First-principles data

With LAK on r2SCAN geometries, we obtain for an O atom (bonded to 1 In and 2 Ga; 2.94 Å from the defect) at an O vacancy holding one H (charge -1; as H on metal; the missing O was bonded to 2 In, 1 Ga and 1 Zn; nearest metals Zn at 1.8 Å, In at 1.8 Å, Ga at 1.9 Å, In at 2.7 Å and Ga at 3.3 Å) in a-InGaZnO4 model prepared by cooling at 270 K/ps (remark: such values missed their lab check; a learned potential made the glass; it may ionize in a larger cell; metals trap two of the electrons, and in HSE06 such forms are almost never as stable as charge +1; includes a lasting rearrangement of the glass) a C_Q(¹⁷O) of 5.62 MHz.
Calculations on an O atom (bonded to 1 In, 1 Ga and 1 Zn at 1.94 to 2.06 Å) in a-InGaZnO (In:Ga:Zn = 2:1:1) (no defects, quench #1) with r2SCAN meta-GGA (remark: such values missed their lab check; a learned potential made the glass) yield a C_Q(¹⁷O) of 4.60 MHz and an asymmetry ηQ of the quadrupole coupling tensor of 0.44.
Calculations on an O atom (bonded to 4 In; 3.19 Å from the defect) at interstitial H (charge -1; as a hydroxyl; nearest metals In at 2.4 Å, In at 2.5 Å, In at 2.6 Å, In at 2.7 Å and In at 2.9 Å) in a-InGaZnO (In:Ga:Zn = 10:1:1) with r2SCAN meta-GGA (remark: such values missed their lab check; a learned potential made the glass; the structure isn't a minimum in HSE06; it may ionize in a larger cell; metals trap two of the electrons, and in HSE06 such forms are almost never as stable as charge +1; includes a lasting rearrangement of the glass) yield a C_Q(¹⁷O) of 3.42 MHz and an asymmetry ηQ of the quadrupole coupling tensor of 0.39.
With HSE06 on r2SCAN geometries, we obtain for an O atom (bonded to 2 In and 1 Ga at 1.87 to 2.17 Å) in a-InGaZnO (In:Ga:Zn = 2:2:1) (no defects, quench #7) (remark: such values missed their lab check; a learned potential made the glass) a C_Q(¹⁷O) of 5.80 MHz.
Calculations on an O atom (bonded to 1 Ga and 3 Zn at 1.88 to 2.11 Å) in a-InGaZnO (In:Ga:Zn = 1:3:2) (no defects, quench #7) with HSE06 on r2SCAN geometries (remark: such values missed their lab check; a learned potential made the glass) yield a C_Q(¹⁷O) of -1.97 MHz.
Calculations on an O atom (bonded to 1 Ga and 2 Zn; 1.72 Å from the defect) at interstitial H (charge +1; as a hydroxyl; nearest metals Ga at 2.5 Å, Zn at 2.5 Å, Zn at 2.5 Å, Zn at 2.6 Å and Zn at 2.9 Å) in a-InGaZnO (In:Ga:Zn = 1:1:4) with HSE06 on r2SCAN geometries (remark: such values missed their lab check; a learned potential made the glass) yield a C_Q(¹⁷O) of -3.70 MHz.
With r2SCAN meta-GGA, we obtain for an O atom (bonded to 2 In, 1 Ga and 1 Zn; 2.74 Å from the defect) at an O vacancy holding two H (charge 0; as two H on metals; the missing O was bonded to 3 In; nearest metals In at 2.1 Å, In at 2.1 Å, In at 2.1 Å, Ga at 3.2 Å and Zn at 3.7 Å) in amorphous In-Ga-Zn oxide (In:Ga:Zn = 1:2:1) (remark: such values missed their lab check; a learned potential made the glass) a C_Q(¹⁷O) of -2.30 MHz and an asymmetry ηQ of the quadrupole coupling tensor of 0.80.
Calculations on an O atom (bonded to 2 In and 1 Ga at 1.83 to 2.24 Å) in amorphous In-Ga-Zn oxide (In:Ga:Zn = 5:1:3) (defect-free, quenched sample 3) with HSE06 on r2SCAN geometries (remark: such values missed their lab check; a learned potential made the glass) yield a C_Q(¹⁷O) of 3.65 MHz.
Calculations on an O atom (bonded to 4 In at 2.14 to 2.25 Å) in amorphous In-Zn oxide (In:Zn = 2:1) (defect-free, quenched sample 2) with r2SCAN meta-GGA (remark: such values missed their lab check; a learned potential made the glass) yield a C_Q(¹⁷O) of -1.85 MHz and an asymmetry ηQ of the quadrupole coupling tensor of 0.24.